low-density amorphous InGaZnO4 (5.24 g/cm³) with one O atom replaced by N, at an O site originally bonded to Ga at 1.81 Å, Ga at 1.85 Å, Zn at 2.01 Å by DD-PBE0 (remark: a learned potential made the glass; not checked against measurements, and a related check on crystals missed; a single hole may be bound too weakly; one site in one model; may include the glass's own relaxation; includes a lasting rearrangement of the glass) => transition level ε(0/-) measured down from the CBM 1.08 eV, transition level ε(0/-) measured from the VBM 2.66 eV
wurtzite Al0.83Sc0.17N with Gd on 4.17% of the cation sites, stress-free, one quasi-random Al38Sc8Gd2N48 cell, single domain by GGA-PBEsol (remark: the same calculation in r2SCAN+rVV10 missed its lab check) => piezoelectric coefficient d33 13.0 pm/V, piezoelectric coefficient d31 -5.1 pm/V, piezoelectric coefficient d15 -3.6 pm/V, thin-film piezoelectric coefficient d33,f along c, substrate-clamped 7.98 pm/V